| compound | symmetry | case | theory | remark | calculated bandgap energy [eV] | observed |
|---|---|---|---|---|---|---|
| Mg<sub>2</sub>PbSiP<sub>4</sub> | I-4, #82 | - | DFT-HSE06 | - | 1.63 | - |
| SrMgCu<sub>2</sub>Zn<sub>2</sub> | P-3m1, #164 | - | DFT (LDA) | - | 0.00 | - |
| ZrTi3Co4Si4 | I4mm | - | DFT (LDA) | - | 0.00 | - |
| alpha-PbBiVO<sub>5</sub> | - | -1% uniaxial strain along [001] | DFT (LDA) | - | 2.72 | - |
| ordered In<sub>0.5</sub>Ga<sub>0.25</sub>Al<sub>0.25</sub>N | P-42m, #111 | -1% biaxial strain in the (001) plane | HSE12s | - | 2.04 | - |
| Cs2LiAlCl6 | Fm-3m | at 0.5 GPa | evGW0@r²SCAN | - | 7.20 | - |
| Li2TlAsO4 | I-42m | - | DFT-HSE06 | - | 3.95 | - |
| Pb<sub>3</sub>SSe<sub>2</sub> | P-3m1, #164 | - | DFT-HSE06 | - | 0.79 | - |
| Be2CuGaS4 | I-42m | - | evGW0@PBEsol | - | 3.46 | - |
| FeAlO<sub>4</sub> | P2<sub>1</sub>/c, #14 | - | PBEsol+DMFT | not the ground state | 0.76 | - |
| BeS | P42/mnm | - | BEEF-vdW | - | 3.59 | BeS (F-43m): band gap = 5.5 eV |
| CdSb<sub>2</sub>S<sub>4</sub> | C2/m, #12 | - | GW (G₀W₀@r²SCAN) | - | 1.90 | - |